Relaxed structures from a DFT study of N on Si's site near the interface of pseudomorphic Si0.75Ge0.25 on Si(001)

They can include metastable forms and reference structures, such as a clean host or a free molecule. Learned potentials proposed many of the starting structures, and made any amorphous part.

A periodic cell (Ge30NSi209, charge +1), relaxed in r2SCAN:
240
Lattice="12.174 0 0 0 12.174 0 0 0 32.9198" pbc="T T T"
Si 7.917 0.594 0.699
Si 11.565 1.847 0.705
Si 3.039 3.026 0.722
Si 6.683 4.281 0.701
Ge 10.345 5.468 0.727
Si 1.83 6.678 0.718
Si 5.472 7.92 0.715
Ge 9.124 9.13 0.724
Ge 0.63 10.302 0.701
Si 4.272 11.558 0.728
Ge 0.015 0.017 2.1
Si 3.66 1.208 2.095
Ge 7.313 2.437 2.097
Si 10.967 3.623 2.121
Si 2.407 4.843 2.074
Si 6.109 6.102 2.068
Si 9.754 7.303 2.132
Si 1.232 8.472 2.119
Si 4.864 9.73 2.102
Si 8.477 10.972 2.101
Ge 4.253 5.485 3.449
Si 1.865 0.599 3.484
Si 5.474 1.786 3.475
Si 9.164 3.014 3.499
Si 0.603 4.264 3.475
Si 7.917 6.699 3.453
Si 11.585 7.886 3.493
Si 3.045 9.123 3.477
Si 6.681 10.338 3.48
Ge 10.312 11.557 3.513
Si 7.311 8.501 4.817
Si 10.979 9.7 4.85
Si 2.47 10.958 4.839
Si 9.723 1.224 4.92
Ge 1.208 2.423 4.886
Ge 4.872 3.614 4.889
Ge 8.538 4.867 4.871
Si 0.006 6.066 4.874
Si 3.618 7.305 4.853
Si 6.095 12.162 4.854
Si 1.829 6.667 6.238
Ge 5.488 7.863 6.219
Ge 9.155 9.055 6.239
Ge 0.626 10.357 6.243
Si 4.268 11.595 6.213
Si 7.892 0.605 6.252
Si 11.536 1.817 6.297
Si 3.033 3.035 6.296
Si 6.712 4.234 6.276
Si 10.386 5.452 6.277
Si 3.66 1.205 7.626
Si 7.314 2.418 7.63
Si 2.435 4.863 7.64
Si 6.088 6.033 7.642
Si 1.212 8.481 7.596
Ge 4.89 9.764 7.611
Si 0.008 0.018 7.666
Si 10.96 3.644 7.672
Si 9.747 7.225 7.668
Ge 8.534 10.934 7.657
Si 1.846 0.626 9.014
Si 5.487 1.821 8.976
Si 9.121 3.018 9.023
Si 0.625 4.258 9.03
Si 4.27 5.421 9.004
Si 7.908 6.625 9.003
Ge 3.009 9.131 9
Si 10.384 11.552 9.042
Ge 11.6 7.877 9.057
Si 6.7 10.292 9.051
Ge 6.128 0 10.38
Si 9.75 1.199 10.379
Si 1.28 2.46 10.391
Si 4.888 3.607 10.376
Si 8.483 4.832 10.391
Ge 3.653 7.258 10.406
Si 10.946 9.732 10.427
Si 2.375 10.964 10.377
Si 0.089 6.04 10.472
Ge 7.275 8.422 10.457
Ge 4.226 11.548 11.75
Si 7.967 0.607 11.782
Ge 11.612 1.795 11.753
Si 3.092 3.057 11.789
Si 6.667 4.239 11.786
Ge 10.331 5.496 11.752
Si 9.12 9.131 11.793
Si 0.603 10.322 11.773
Si 1.919 6.616 11.902
Si 5.428 7.756 11.894
Si 3.647 1.215 13.132
Si 7.376 2.442 13.113
Si 9.598 7.29 13.149
Si 1.193 8.49 13.13
Ge 11.067 3.685 13.184
Ge 4.876 9.69 13.177
Si 8.528 10.957 13.151
Si 0.018 12.124 13.162
Si 2.803 4.865 13.312
Si 5.815 5.859 13.313
N 4.382 5.142 14.268
Si 1.844 0.579 14.499
Ge 5.496 1.879 14.497
Si 9.157 3.096 14.524
Si 0.811 4.292 14.531
Si 7.753 6.649 14.535
Ge 11.485 7.921 14.507
Si 2.983 9.132 14.517
Si 6.713 10.38 14.542
Si 10.352 11.558 14.513
Si 4.803 3.908 15.595
Si 6.078 0.02 15.905
Ge 9.721 1.231 15.896
Ge 1.226 2.412 15.918
Si 8.52 4.899 15.896
Ge 0.014 6.069 15.912
Si 7.301 8.54 15.884
Si 10.93 9.77 15.914
Si 2.422 10.967 15.927
Si 3.567 7.55 16.097
Si 6.61 4.35 17.142
Si 3.109 3.169 17.159
Si 7.87 0.626 17.282
Si 11.547 1.842 17.303
Si 10.324 5.477 17.285
Si 1.809 6.709 17.338
Si 5.513 7.959 17.292
Si 9.116 9.144 17.268
Si 0.585 10.377 17.268
Si 4.254 11.601 17.256
Si 12.163 0.024 18.647
Si 3.68 1.312 18.562
Si 7.23 2.501 18.555
Si 10.936 3.668 18.648
Si 2.446 4.878 18.648
Si 6.079 6.106 18.628
Si 9.734 7.322 18.629
Si 4.841 9.798 18.65
Si 8.505 10.975 18.633
Si 1.209 8.588 18.662
Si 1.845 0.669 19.947
Si 5.472 1.861 19.979
Si 9.074 3.074 19.955
Si 0.601 4.277 19.994
Si 4.262 5.503 20.003
Si 7.909 6.713 19.991
Si 11.552 7.928 20.001
Si 3.039 9.164 20.015
Si 6.694 10.363 20.003
Si 10.333 11.582 19.997
Si 6.075 0.03 21.346
Si 9.703 1.247 21.332
Si 2.438 11.017 21.343
Si 1.211 2.455 21.352
Si 4.865 3.673 21.361
Si 8.508 4.885 21.353
Si -0.001 6.104 21.358
Si 3.649 7.327 21.366
Si 7.297 8.535 21.36
Si 10.949 9.764 21.36
Si 7.903 0.622 22.714
Si 11.543 1.847 22.696
Si 3.035 3.063 22.718
Si 6.69 4.276 22.724
Si 10.341 5.49 22.711
Si 1.821 6.716 22.722
Si 5.475 7.929 22.726
Si 9.125 9.143 22.722
Si 0.608 10.383 22.705
Si 4.259 11.594 22.718
Si 12.157 0.025 24.071
Si 3.645 1.24 24.084
Si 7.296 2.446 24.082
Si 10.95 3.666 24.076
Si 2.429 4.888 24.084
Si 6.082 6.101 24.087
Si 9.735 7.314 24.079
Si 1.215 8.551 24.073
Si 4.865 9.761 24.079
Si 8.515 10.973 24.081
Si 1.814 0.626 25.437
Si 5.473 1.838 25.447
Si 9.127 3.05 25.441
Si 0.603 4.273 25.442
Si 4.256 5.489 25.446
Si 7.912 6.704 25.446
Si 11.564 7.929 25.437
Si 3.04 9.148 25.441
Si 6.691 10.36 25.445
Si 10.342 11.579 25.444
Si 6.08 0.01 26.808
Si 9.735 1.228 26.811
Si 1.212 2.449 26.808
Si 4.866 3.662 26.809
Si 8.516 4.874 26.807
Si 12.17 6.101 26.804
Si 3.647 7.318 26.803
Si 7.303 8.531 26.805
Si 10.952 9.75 26.805
Si 2.428 10.973 26.802
Si 7.907 0.615 28.171
Si 11.565 1.835 28.173
Si 3.042 3.05 28.171
Si 6.691 4.263 28.172
Si 10.345 5.481 28.167
Si 1.825 6.705 28.167
Si 5.477 7.917 28.164
Si 9.128 9.139 28.17
Si 0.607 10.355 28.166
Si 4.253 11.574 28.17
Si 0.003 0.005 29.531
Si 3.65 1.225 29.538
Si 7.297 2.436 29.538
Si 10.955 3.659 29.54
Si 2.435 4.878 29.531
Si 6.077 6.089 29.531
Si 9.732 7.305 29.527
Si 1.218 8.529 29.531
Si 4.869 9.74 29.524
Si 8.519 10.964 29.535
Si 1.827 0.608 30.901
Si 5.474 1.827 30.908
Si 9.125 3.041 30.898
Si 0.616 4.264 30.897
Si 4.256 5.48 30.904
Si 7.903 6.697 30.889
Si 11.563 7.907 30.883
Si 3.053 9.125 30.894
Si 6.69 10.35 30.893
Si 10.351 11.573 30.891
Si 8.496 4.866 32.247
Si 7.277 8.515 32.25
Si 10.954 9.733 32.229
Si 9.743 1.217 32.268
Si 1.219 2.435 32.263
Si 4.857 3.653 32.273
Si 0.018 6.094 32.254
Si 3.65 7.303 32.274
Si 2.474 10.958 32.25
Si 6.086 12.17 32.268

A periodic cell (Ge30NSi209, charge +1), relaxed in r2SCAN:
240
Lattice="12.174 0 0 0 12.174 0 0 0 32.9198" pbc="T T T"
Si 7.905 0.594 0.691
Si 11.554 1.847 0.701
Si 3.027 3.029 0.72
Si 6.67 4.283 0.693
Ge 10.331 5.463 0.721
Si 1.817 6.679 0.715
Si 5.459 7.923 0.708
Ge 9.112 9.129 0.716
Ge 0.619 10.304 0.697
Si 4.256 11.564 0.721
Ge 12.17 0.017 2.096
Si 3.639 1.212 2.094
Ge 7.292 2.437 2.086
Si 10.945 3.62 2.119
Si 2.385 4.844 2.072
Si 6.085 6.103 2.058
Si 9.729 7.299 2.12
Si 1.209 8.472 2.116
Si 4.838 9.734 2.089
Si 8.456 10.97 2.09
Ge 4.229 5.49 3.445
Si 7.889 6.701 3.44
Si 1.84 0.606 3.483
Si 5.455 1.791 3.469
Si 9.138 3.01 3.492
Si 0.578 4.267 3.473
Si 11.554 7.88 3.482
Si 3.02 9.127 3.468
Si 6.65 10.347 3.462
Ge 10.287 11.554 3.5
Si 3.585 7.311 4.846
Si 7.262 8.507 4.791
Si 10.935 9.69 4.833
Si 2.442 10.962 4.83
Si 6.072 12.169 4.847
Si 9.688 1.214 4.91
Ge 1.167 2.429 4.891
Ge 4.843 3.617 4.881
Ge 8.498 4.867 4.855
Si 12.141 6.066 4.871
Si 1.794 6.675 6.23
Ge 5.453 7.868 6.212
Ge 9.09 9.068 6.21
Ge 0.585 10.351 6.211
Si 4.245 11.602 6.198
Si 7.864 0.6 6.257
Si 11.482 1.82 6.296
Si 3.004 3.038 6.289
Si 6.681 4.236 6.27
Si 10.335 5.456 6.265
Si 12.127 -0.001 7.632
Si 3.626 1.205 7.614
Si 7.285 2.42 7.625
Si 2.391 4.866 7.625
Si 6.045 6.034 7.632
Si 9.656 7.24 7.628
Si 1.171 8.493 7.581
Ge 4.867 9.778 7.601
Si 10.872 3.648 7.669
Ge 8.487 10.923 7.672
Si 1.793 0.59 8.959
Si 5.465 1.808 8.959
Si 0.559 4.252 8.98
Si 4.232 5.422 8.996
Si 7.849 6.627 9.016
Ge 11.496 7.926 8.976
Ge 2.984 9.157 8.979
Si 10.341 11.567 9.04
Si 9.037 3.051 9.077
Si 6.656 10.273 9.084
Si 1.182 2.407 10.296
Si 4.839 3.586 10.347
Si 12.101 6.071 10.324
Ge 6.098 0.003 10.389
Si 9.697 1.212 10.387
Ge 3.616 7.281 10.372
Si 10.917 9.751 10.421
Si 2.355 10.98 10.378
Si 8.327 4.863 10.477
Ge 7.208 8.385 10.509
Si 2.989 2.974 11.643
Ge 11.574 1.78 11.745
Ge 10.274 5.49 11.739
Si 1.726 6.67 11.676
Si 7.92 0.638 11.801
Si 9.093 9.158 11.794
Si 0.596 10.315 11.778
Ge 4.205 11.574 11.774
Si 6.47 4.291 11.932
Si 5.357 7.707 12.005
Si 2.598 4.897 12.886
Si 3.621 1.268 13.139
Si 7.329 2.482 13.148
Si 9.695 7.341 13.128
Si 1.259 8.476 13.102
Ge 11.062 3.69 13.166
Ge 4.859 9.705 13.198
Si 8.519 10.987 13.162
Si 0.028 12.126 13.161
Si 4.899 5.672 13.304
Si 0.855 4.288 14.444
Si 1.874 0.52 14.511
Ge 5.44 2.025 14.544
Si 9.16 3.108 14.517
Ge 11.586 7.93 14.528
Si 10.363 11.566 14.512
Si 8.02 6.795 14.634
Si 3.081 8.924 14.571
Si 6.703 10.438 14.554
N 4.717 5.633 15.101
Si 6.063 0.1 15.915
Ge 9.754 1.25 15.899
Ge 1.313 2.422 15.88
Si 4.929 4.026 15.908
Si 8.555 4.913 15.902
Ge 0.116 6.044 15.891
Si 3.906 7.052 15.886
Si 7.309 8.605 15.916
Si 10.972 9.778 15.909
Si 2.486 10.845 15.884
Si 3.147 3.146 17.245
Si 7.903 0.63 17.285
Si 11.615 1.854 17.279
Si 6.773 4.315 17.317
Si 10.415 5.479 17.277
Si 1.986 6.66 17.261
Si 5.544 7.944 17.316
Si 9.179 9.15 17.283
Si 0.648 10.352 17.264
Si 4.271 11.571 17.258
Si 0.044 0.016 18.622
Si 3.709 1.268 18.59
Si 9.789 7.311 18.624
Si 1.3 8.514 18.59
Si 4.898 9.772 18.645
Si 8.538 10.979 18.637
Si 7.337 2.455 18.652
Si 10.99 3.656 18.651
Si 2.469 4.87 18.683
Si 6.159 6.126 18.681
Si 1.874 0.652 19.967
Si 5.51 1.839 20
Si 9.164 3.054 20.011
Si 0.634 4.274 20.023
Si 4.312 5.496 20.017
Si 7.982 6.718 20.029
Si 11.637 7.915 19.97
Si 3.08 9.151 20
Si 6.729 10.361 20.009
Si 10.387 11.581 19.983
Si 10.999 9.746 21.332
Si 2.467 10.99 21.34
Si 6.117 0.015 21.364
Si 9.769 1.223 21.363
Si 1.244 2.442 21.366
Si 4.902 3.662 21.37
Si 8.561 4.878 21.377
Si 0.029 6.103 21.368
Si 3.684 7.323 21.365
Si 7.344 8.541 21.374
Si 7.943 0.617 22.725
Si 11.592 1.831 22.725
Si 3.069 3.056 22.725
Si 6.727 4.268 22.73
Si 10.381 5.491 22.735
Si 1.857 6.711 22.726
Si 5.511 7.926 22.727
Si 9.177 9.145 22.719
Si 0.641 10.37 22.706
Si 4.288 11.579 22.719
Si 0.018 0.006 24.085
Si 3.671 1.227 24.084
Si 7.329 2.44 24.089
Si 10.981 3.659 24.089
Si 2.454 4.88 24.086
Si 6.108 6.095 24.087
Si 9.763 7.317 24.089
Si 1.238 8.541 24.076
Si 4.891 9.751 24.082
Si 8.551 10.965 24.085
Si 1.844 0.617 25.445
Si 5.497 1.831 25.445
Si 9.152 3.049 25.45
Si 0.63 4.269 25.45
Si 4.28 5.485 25.446
Si 7.934 6.704 25.447
Si 11.588 7.927 25.446
Si 3.063 9.142 25.442
Si 6.718 10.354 25.443
Si 10.369 11.574 25.452
Si 6.098 0.003 26.806
Si 9.752 1.224 26.815
Si 1.23 2.441 26.81
Si 4.881 3.655 26.806
Si 8.532 4.873 26.809
Si 0.011 6.095 26.808
Si 3.661 7.311 26.803
Si 7.316 8.527 26.807
Si 10.969 9.746 26.812
Si 2.446 10.964 26.807
Si 7.919 0.612 28.17
Si 11.578 1.834 28.175
Si 3.056 3.048 28.17
Si 6.702 4.261 28.17
Si 10.356 5.48 28.169
Si 1.837 6.702 28.168
Si 5.487 7.914 28.163
Si 9.139 9.136 28.172
Si 0.621 10.353 28.17
Si 4.27 11.569 28.17
Si 0.007 0.003 29.531
Si 3.654 1.221 29.535
Si 7.3 2.433 29.534
Si 10.959 3.656 29.539
Si 2.438 4.874 29.53
Si 6.079 6.085 29.528
Si 9.735 7.303 29.528
Si 1.222 8.525 29.532
Si 4.873 9.736 29.525
Si 8.521 10.961 29.534
Si 1.828 0.609 30.898
Si 5.474 1.827 30.904
Si 9.125 3.039 30.894
Si 0.616 4.264 30.895
Si 4.255 5.479 30.901
Si 7.902 6.696 30.885
Si 11.563 7.906 30.883
Si 3.052 9.125 30.892
Si 6.69 10.35 30.891
Si 10.352 11.573 30.889
Si 8.486 4.863 32.24
Si 7.267 8.512 32.245
Si 10.946 9.733 32.226
Si 2.464 10.958 32.245
Si 9.735 1.216 32.263
Si 1.212 2.435 32.261
Si 4.847 3.651 32.269
Si 0.008 6.092 32.252
Si 3.639 7.301 32.271
Si 6.076 12.169 32.263

A periodic cell (Ge30NSi209, net moment 1 μB), relaxed in r2SCAN:
240
Lattice="12.174 0 0 0 12.174 0 0 0 32.9198" pbc="T T T"
Si 7.923 0.603 0.701
Si 11.571 1.858 0.702
Si 3.045 3.035 0.719
Si 6.688 4.29 0.702
Ge 10.352 5.483 0.726
Si 1.837 6.689 0.718
Si 5.477 7.929 0.719
Ge 9.128 9.14 0.726
Ge 0.635 10.313 0.701
Si 4.279 11.566 0.726
Ge 0.026 0.032 2.1
Si 3.673 1.219 2.091
Ge 7.324 2.449 2.098
Si 10.983 3.641 2.116
Si 2.422 4.856 2.071
Si 6.121 6.114 2.071
Si 9.767 7.319 2.137
Si 1.245 8.487 2.12
Si 4.873 9.743 2.105
Si 8.487 10.985 2.105
Si 1.88 0.614 3.481
Si 5.483 1.802 3.476
Si 9.181 3.04 3.491
Si 0.621 4.282 3.471
Ge 4.264 5.502 3.453
Si 7.929 6.716 3.457
Si 11.601 7.909 3.497
Si 3.054 9.142 3.484
Si 6.69 10.356 3.485
Ge 10.323 11.578 3.515
Si 7.327 8.521 4.819
Si 2.484 10.982 4.847
Si 6.105 0.01 4.859
Si 9.745 1.259 4.911
Ge 1.236 2.443 4.88
Ge 4.89 3.633 4.892
Ge 8.557 4.887 4.875
Si 0.031 6.087 4.871
Si 3.634 7.326 4.858
Si 11.003 9.729 4.856
Si 7.909 0.656 6.235
Si 1.846 6.692 6.245
Ge 5.502 7.891 6.224
Ge 9.176 9.084 6.234
Si 4.277 11.624 6.226
Si 11.568 1.837 6.287
Si 3.053 3.059 6.302
Si 6.728 4.259 6.28
Si 10.416 5.472 6.271
Ge 0.646 10.39 6.265
Si 3.678 1.239 7.646
Si 7.325 2.449 7.643
Si 2.459 4.888 7.647
Si 6.107 6.061 7.644
Si 1.236 8.507 7.609
Ge 4.903 9.791 7.62
Ge 8.573 10.995 7.62
Si 0.039 0.065 7.69
Si 11.005 3.66 7.658
Si 9.782 7.251 7.655
Si 5.493 1.867 9.01
Si 9.168 3.031 8.995
Si 0.655 4.277 9.04
Si 4.29 5.455 9.015
Si 7.943 6.659 8.979
Ge 3.027 9.15 9.027
Si 6.742 10.379 8.998
Si 10.402 11.588 9.042
Si 1.874 0.683 9.057
Ge 11.621 7.898 9.069
Si 8.55 4.852 10.34
Ge 6.135 0.031 10.393
Si 9.757 1.225 10.389
Si 4.891 3.661 10.419
Ge 3.685 7.275 10.439
Ge 7.36 8.528 10.357
Si 10.979 9.769 10.424
Si 2.398 10.999 10.392
Si 1.317 2.525 10.46
Si 0.127 6.056 10.479
Si 6.751 4.265 11.724
Ge 10.361 5.514 11.748
Si 7.962 0.647 11.805
Ge 11.618 1.808 11.768
Si 5.545 7.903 11.767
Si 9.157 9.175 11.784
Si 0.626 10.348 11.782
Ge 4.238 11.575 11.78
Si 3.12 3.155 11.912
Si 1.934 6.632 11.939
Si 6.234 6.108 13.042
Si 7.323 2.482 13.134
Si 9.722 7.348 13.134
Si 1.252 8.524 13.13
Si 3.619 1.234 13.16
Ge 10.98 3.667 13.19
Ge 4.886 9.695 13.186
Si 8.527 10.981 13.158
Si 0.017 12.131 13.176
Si 2.648 4.933 13.509
Si 1.847 0.513 14.53
Ge 5.416 1.993 14.526
Si 9.097 3.094 14.543
Si 7.921 6.736 14.513
Ge 11.569 7.931 14.517
Si 3.064 8.941 14.546
Si 6.705 10.415 14.549
Si 10.349 11.556 14.523
Si 0.665 4.236 14.564
N 3.809 5.334 14.888
Si 4.62 3.952 15.786
Si 3.616 6.936 15.775
Si 6.032 0.07 15.903
Ge 9.69 1.223 15.906
Ge 1.199 2.359 15.935
Si 8.466 4.909 15.896
Ge 12.146 6.042 15.95
Si 7.274 8.543 15.884
Si 10.928 9.756 15.918
Si 2.448 10.832 15.89
Si 6.561 4.34 17.166
Si 5.415 7.805 17.152
Si 4.231 11.542 17.248
Si 7.839 0.61 17.286
Si 11.518 1.807 17.32
Si 3.033 3.058 17.285
Si 10.269 5.46 17.3
Si 1.833 6.66 17.299
Si 9.095 9.127 17.265
Si 0.593 10.333 17.265
Si 4.823 9.668 18.55
Si 3.636 1.204 18.614
Si 7.204 2.481 18.559
Si 6.062 6.097 18.634
Si 9.705 7.307 18.64
Si 1.207 8.509 18.626
Si 8.477 10.949 18.628
Si 12.148 12.15 18.643
Si 10.907 3.645 18.654
Si 2.39 4.844 18.674
Si 1.803 0.611 19.985
Si 5.446 1.82 19.982
Si 9.047 3.049 19.962
Si 0.559 4.252 20.02
Si 4.235 5.471 19.998
Si 7.883 6.697 20.001
Si 11.546 7.901 19.987
Si 3.026 9.123 19.98
Si 6.644 10.298 19.952
Si 10.31 11.548 19.991
Si 9.686 1.216 21.328
Si 2.42 10.955 21.342
Si 6.056 12.146 21.32
Si 1.184 2.424 21.362
Si 4.842 3.643 21.356
Si 8.487 4.864 21.355
Si 12.143 6.086 21.368
Si 3.628 7.301 21.355
Si 7.273 8.516 21.359
Si 10.932 9.727 21.352
Si 7.879 0.584 22.698
Si 11.52 1.819 22.703
Si 3.015 3.04 22.718
Si 6.668 4.25 22.72
Si 10.316 5.471 22.72
Si 1.803 6.695 22.72
Si 5.452 7.907 22.722
Si 9.107 9.121 22.717
Si 0.589 10.345 22.706
Si 4.241 11.563 22.708
Si 3.633 1.214 24.075
Si 7.282 2.417 24.069
Si 10.933 3.645 24.078
Si 2.414 4.868 24.081
Si 6.065 6.08 24.082
Si 9.714 7.297 24.082
Si 1.198 8.524 24.078
Si 4.851 9.739 24.077
Si 8.504 10.95 24.078
Si 12.146 12.171 24.069
Si 1.803 0.608 25.433
Si 5.46 1.819 25.439
Si 9.108 3.03 25.437
Si 0.588 4.257 25.441
Si 4.242 5.474 25.444
Si 7.893 6.688 25.446
Si 11.546 7.91 25.44
Si 3.026 9.133 25.44
Si 6.678 10.343 25.441
Si 10.33 11.56 25.442
Si 9.728 1.214 26.808
Si 1.206 2.435 26.804
Si 4.858 3.648 26.803
Si 8.505 4.858 26.803
Si 12.16 6.085 26.805
Si 3.639 7.306 26.801
Si 7.293 8.518 26.805
Si 10.944 9.736 26.806
Si 2.42 10.96 26.801
Si 6.074 12.171 26.805
Si 7.9 0.606 28.169
Si 11.558 1.827 28.171
Si 3.036 3.042 28.167
Si 6.682 4.255 28.17
Si 10.334 5.471 28.166
Si 1.816 6.697 28.166
Si 5.468 7.909 28.164
Si 9.12 9.13 28.169
Si 0.6 10.348 28.166
Si 4.247 11.566 28.168
Si 0.001 0.001 29.53
Si 3.649 1.221 29.535
Si 7.296 2.431 29.536
Si 10.953 3.653 29.539
Si 2.433 4.873 29.529
Si 6.075 6.084 29.53
Si 9.729 7.299 29.526
Si 1.217 8.525 29.53
Si 4.867 9.737 29.524
Si 8.517 10.959 29.534
Si 1.827 0.61 30.899
Si 5.474 1.827 30.907
Si 9.124 3.041 30.898
Si 0.615 4.266 30.895
Si 4.255 5.481 30.902
Si 7.901 6.697 30.889
Si 11.561 7.909 30.881
Si 3.052 9.127 30.894
Si 6.69 10.35 30.893
Si 10.35 11.574 30.891
Si 8.501 4.871 32.248
Si 10.957 9.738 32.229
Si 2.478 10.963 32.249
Si 6.092 -0.001 32.267
Si 9.747 1.221 32.268
Si 1.225 2.441 32.261
Si 4.863 3.657 32.271
Si 0.024 6.101 32.252
Si 3.656 7.308 32.274
Si 7.281 8.519 32.251
